Crystal & Symmetry & Theory & High-frequency dielectric constant ε$_∞$ (r2SCAN) & experiment \\
\hline
Ba(IO3)2 & C2/c & r2SCAN & 3.41 & - \\
ordered ScTa$_{0.1}$Nb$_{0.9}$O$_4$ & No. 5 & r2SCAN & 5.16 & - \\
RaPtH$_3$ & No. 15 & r2SCAN & 6.29 & - \\
CuBS$_2$ & No. 161 & r2SCAN & 6.87 & - \\
BiAsO$_3$ & No. 14 & r2SCAN & 5.03 & - \\
lithium metavanadate & No. 15 & r2SCAN & 3.40 & - \\
Be$_2$SiCN$_4$ & No. 121 & r2SCAN & 4.52 & - \\
GeSi$_{11}$C$_{12}$ & No. 6 & r2SCAN & 6.67 & - \\
MgAl$_2$SiN$_4$ & No. 62 & r2SCAN & 4.12 & - \\
LaTmSc$_2$O$_6$ & No. 26 & r2SCAN & 4.48 & - \\
ordered MgSn$_{0.5}$Ge$_{0.5}$N$_2$ & No. 31 & r2SCAN & 5.12 & - \\
Ra$_2$SiO$_4$ & No. 164 & r2SCAN & 3.28 & - \\
defect chalcopyrite HgAl$_2$Te$_4$ & - & r2SCAN & 8.26 & - \\
TlBiTi2O6 & R3m & r2SCAN & 6.47 & - \\
chalcopyrite CdSiAs2 & I-42d & r2SCAN & 11.38 & electronic permittivity 11.6 (in the basal plane) \\
Co$_3$AlO$_6$ & No. 141 & r2SCAN & 6.25 & - \\
NaMgBr$_3$ & No. 62 & r2SCAN & 3.17 & - \\
Si$_3$As$_4$ & No. 121 & r2SCAN & 12.97 & - \\
TlAlSiO$_4$ & No. 62 & r2SCAN & 3.13 & - \\
BaO3 & Aea2 & r2SCAN & 2.98 & - \\